{"compound": "HfSi₆TaTi", "space_group": "P2", "method": "PBEsol", "mean bond length between the Ti site and its 10 nearest neighbours [Å]": 2.697}
{"compound": "PdTi3Ge2Si2", "space_group": "Pm", "method": "PBEsol", "mean bond length between the Ti site and its 10 nearest neighbours [Å]": 2.778}
{"compound": "Ge₄PdPtTi₂", "space_group": "Pm", "method": "PBE", "mean bond length between the Ti site and its 10 nearest neighbours [Å]": 2.791}